Computed values

| Crystal | Space group | System | Functional | Remark | Result | observed |
|---|---|---|---|---|---|---|
| elemental selenium (Se) | C2221 | - | r2SCAN+D3(BJ) | doubtful: it relaxed to a cell whose proportions differ from the given one's by over 8% | hole effective mass (harmonic mean over directions) 1.058 m0 | Se (trigonal, P3121): hole mass = 1.4 m_e (density-of-states) |
| C7Br9N | Fdd2 | - | r2SCAN+D3(BJ) | doubtful | hole effective mass (harmonic mean over directions) 5.168 m0 | - |
| C3H9BrSn | P21/m | - | HSE06+D3 | doubtful | hole effective mass (harmonic mean over directions) 3.070 m0 | - |
| BaSrSn2Br12 | R-3m | - | DFT-PBEsol | - | hole effective mass (harmonic mean over directions) 2.530 m0 | - |
| BaCaTi2O6 | Amm2 | biaxial ε_∥ = -1.5%, (010) plane | DFT-PBEsol | - | hole effective mass (harmonic mean over directions) 1.223 m0; total energy per atom referenced to zero strain 6.016 meV atom⁻¹; average of the two in-plane principal stresses (tension taken as positive) -5.175 GPa | - |
| Ba4Bi2Se | I4/mmm | - | DFT-PBEsol | doubtful: the gap is so narrow that the bands may be inverted | hole effective mass (harmonic mean over directions) 0.355 m0 | - |
| SbIn3Se6 | P21/m | in the SbIn3S6 lattice | DFT-r2SCAN | - | hole effective mass (harmonic mean over directions) 2.139 m0 | - |
| Ga2Se2Te | I41md | - | MS-PBEl | doubtful | hole effective mass (harmonic mean over directions) 0.535 m0 | - |
| Pb2Hg2SeTe3 | P-4m2 | - | DFT-r2SCAN | - | hole effective mass (harmonic mean over directions) 0.439 m0 | - |
| Sr3TiSiO7 | I4mm | - | DFT-PBEsol | doubtful | hole effective mass (harmonic mean over directions) 5.243 m0 | - |
| krypton (Kr) | Fm-3m | under an applied pressure of 6 GPa | TASK | doubtful | hole effective mass (harmonic mean over directions) 1.212 m0 | - |
| C16H4F6P2Se2 | P-1 | - | DFT-PBEsol | - | hole effective mass (harmonic mean over directions) 2.333 m0 | - |
| C4H10N4Se2 | P-1 | at 4 GPa | TASK | - | hole effective mass (harmonic mean over directions) 1.642 m0 | - |
| C14H12N2O4 | P-1 | at 1.5 GPa | DFT (LDA) | doubtful: it relaxed to a cell whose proportions differ from the given one's by over 8% | hole effective mass (harmonic mean over directions) 4.342 m0 | - |
| Ni2BrCl3 | P-1 | P-1 site ordering, fraction of unlike pairs = 50% | DFT-r2SCAN | doubtful | hole effective mass (harmonic mean over directions) 3.333 m0 | - |
| C5H5FIN | P21/m | under an applied pressure of 3 GPa | r2SCAN+D3(BJ) | doubtful | hole effective mass (harmonic mean over directions) 1.461 m0 | - |